First-principles data

We ran PBE+D3(BJ) on BiNbBr8 (space group C2/m) (+1.5% biaxial strain in the (001) plane, other dimensions held) and found that its mean NN distance is 2.604 Å, its shortest Bi–X distance (X in the first shell) is 2.756 Å and its first-shell Bi bond distance (max.) is 2.933 Å.
When the Co-Ag-Cu compound Co₅AgCu₂ (space group Pm) ((100) biaxial strain, ε = +0.8%) is calculated with MACE-MPA-0 (machine-learned potential), the volume per atom is 12.2 Å3/atom.
We ran CHGNet 0.3.0 (machine-learned potential) on HfGeSiO₆ (space group P2) and found that its volume per atom is 18.3 Å3/atom.
We ran DFT (PBEsol) on CuGaSTe (space group R3m) (ε_[0001] = +1%, uniaxial) (remark: doubtful: the gap is so narrow that the bands may be crossed or inverted) and found that its calculated minimum direct band gap is 0.433 eV.
When ordered Hf₀.₅Zr₀.₅O₂ (space group Pc) is calculated with r2SCAN meta-GGA, the electron effective mass m* is 1.97 m_0.
When MnZnO2 (space group P3m1) (+0.8% uniaxial strain along [1-100]) is calculated with DFT (PBEsol) (remark: not the ground state), the volume per atom is 12.5 Å3/atom.
When CsGeI2Br (space group Pmmm) (+1% biaxial strain in the (001) plane) is calculated with DFT (PBEsol), the volume per atom is 38.0 Å3/atom.
When Cr₂GeO₄F₂ (space group Pnma) (in the V₂GeO₄F₂ lattice) is calculated with HSEsol, the maximum atom-resolved spin moment is 2.424 μB.
When SnGe2STe2 (space group Cm) is calculated with DFT (PBE), the electron effective mass m* is 0.23 m_0.
We ran DFT (PBEsol) on ordered In₀.₇₅Ga₀.₂₅Sb (space group P-43m) (remark: doubtful; without LO-TO splitting) and found that its highest-frequency Γ mode without LO–TO splitting is 190 1/cm.
When BaSnZr2O6 (space group Pmm2) is calculated with DFT (PBEsol), the electron effective mass m* is 0.79 m_0.
When FePb₂TaO₆ (iron lead tantalum oxide) (space group C2/m) is calculated with r2SCAN meta-GGA, the total magnetic moment per atom is 0.50 μ_B/atom.
When PdPt₃Ge₂Si₂ (space group Pm) is calculated with MACE-MPA-0 (machine-learned potential), the compression modulus is 155 GPa.
We ran DFT (PBEsol) on Sc₂CH₂ (space group I-4m2) and found that its formation enthalpy is -0.24 eV per atom.
We ran GFN1-xTB (tight binding) on Bi₅SbTe₆ (space group P3m1) (remark: without LO-TO splitting) and found that its highest-frequency Γ mode without LO–TO splitting is 196 1/cm.
We ran PET-OMat-S (machine-learned potential) on TaRuNiAl (space group P4mm) and found that its lowest optical-branch frequency at the BZ center (negative for an imaginary mode) is 131.8 1/cm.
We ran SCAN on the Pd-Ni-Sn compound PdNi₂Sn (space group Fm-3m) (remark: doubtful: it includes the strain energy of another functional's geometry) and found that its formation enthalpy is -0.17 eV per atom.
When K₃SbBi₂O₉ (space group P4/mmm) is calculated with PET-OMat-S (machine-learned potential), the volume per atom is 15.0 Å3/atom.
When Pb₄CdSeTe₄ (space group R3m) is calculated with PET-OMat-S (machine-learned potential), the compression modulus is 37 GPa.
When Hf2ZrMoO8 (space group P2) is calculated with r2SCAN meta-GGA, the maximum atom-resolved spin moment is 1.704 μB.
When In3Ga2AlP6 (space group P3m1) is calculated with PET-OMat-S+D3(BJ) (machine-learned potential), the Voigt–Reuss–Hill shear modulus is 36.62 GPa, the E_Hill is 93.91 GPa, the elastic stiffness coefficient c11 is 121.6 GPa, the elastic stiffness coefficient c12 is 49.96 GPa, the elastic stiffness coefficient c13 is 38.13 GPa and the elastic stiffness coefficient c33 is 152.3 GPa.
We ran DFT (PBE) on ordered MgSn₀.₅Si₀.₅O₃ (space group R3) ((0001) biaxial strain, ε = -1.5%) and found that its cell length a is 5.010 Å, its length of lattice vector c is 13.89 Å, its calculated density is 4.807 g/cm³, its mean NN distance is 1.885 Å, its shortest O–X distance (X in the first shell) is 1.782 Å and its first-shell O bond distance (max.) is 2.163 Å.
When the Ag-Al compound AgAl₃ (space group C2/m) ((001) biaxial strain, ε = +1.6%) is calculated with SevenNet-l3i5 (machine-learned potential), the volume per atom is 17.0 Å3/atom.
We ran DFT (PBE) on PdCr₂RuP₄ (palladium chromium ruthenium phosphide) (space group P-3m1) and found that its density of states within about 0.2 eV of the Fermi energy is 0.569 states/eV per atom.
We ran PBE+D3 on LiZnB₂ (lithium zinc boride) (space group P-6m2) (under an applied pressure of 6 GPa) and found that its volume per atom is 9.6 Å3/atom.
We ran SevenNet-0 (machine-learned potential) on HfW2MoN2 (space group P4mm) (remark: without LO-TO splitting) and found that its highest-frequency Γ mode without LO–TO splitting is 673 1/cm.
We ran r2SCAN meta-GGA on Li₈IrO₆ (lithium iridium oxide) (space group R-3) (under an applied pressure of 2.5 GPa) and found that its total magnetic moment per atom is 0.07 μ_B/atom.
We ran SevenNet-l3i5 (machine-learned potential) on ScGa₂AlO₆ (scandium gallium aluminum oxide) (space group R3) and found that its compression modulus is 191 GPa.
When a freestanding sheet of NbSnSe₂Te₂ is calculated with DFT (PBEsol) (remark: doubtful), the electron work function is 5.00 eV.
When the Fe-Rh-Co compound Fe₂RhCo (space group Cmmm) is calculated with MACE-MPA-0 (machine-learned potential) (remark: without LO-TO splitting), the highest-frequency Γ mode without LO–TO splitting is 272 1/cm.
We ran DFT (PBE) on ordered Sc₀.₂₅In₀.₂₅Ga₀.₅N (space group Pm) (ε_[100] = +3%, uniaxial) and found that its lowest optical-branch frequency at the BZ center (negative for an imaginary mode) is 99.54 1/cm.
When K₅NaTe₃ (potassium sodium telluride) (space group P-62m) is calculated with r2SCAN meta-GGA, the formation enthalpy is -1.04 eV per atom.